Calculated properties

compound, space group, case, method, remark, result
wurtzite CdS, "P6_3mc, hexagonal", nickel-on-cadmium substitution (NiCd), r²SCAN+rVV10 with HSE06 band edges, this method missed its lab check on levels, zero phonon line (electron capture at charge +1) 1.77 eV; relaxation energy (electron capture at charge +1) 0.30 eV; mean phonon energy (electron capture at charge +1) 32 meV; lower bound on the Huang Rhys factor (electron capture at charge +1) 9.3; classical barrier to nonradiative capture (electron capture at charge +1) 1.79 eV; emission width at 300 K (electron capture at charge +1) 0.31 eV
the gas-phase reaction AlH2(OMe) → AlH + MeOH, -, -, transition-state theory on ωB97M-V//PBE0-D3(BJ), not checked against measurements, log10 of the high-pressure rate constant in s⁻¹ (200 °C) -19.2; log10 of the high-pressure rate constant in s⁻¹ (300 °C) -13.5; log10 of the high-pressure rate constant in s⁻¹ (400 °C) -9.4
an isolated pair of neutral K and Zr atoms, -, "lowest electronic state found, head-on collision, by centre-of-mass energy", scalar-relativistic CCSD(T), not checked against measurements, distance of closest approach (at 1000 eV) 0.558 Å
borophosphosilicate glass with a 3:2:14 molar ratio of boron to phosphorus to silicon (model composition Si28B6P4O75), -, "one CH4 molecule, at one cell's lowest site, centred 2.88 Å from the nearest atom of the undisturbed glass, closest contact H to O 2.61 Å, at rest", r²SCAN+rVV10, the glass is a bond-switching model, Bader charge of the molecule 0.00 e; longest bond length in the molecule 1.092 Å; largest displacement of an atom of the glass 1.02 Å; strain energy of the glass 0.07 eV; strain energy that stays once the gas is removed 0.04 eV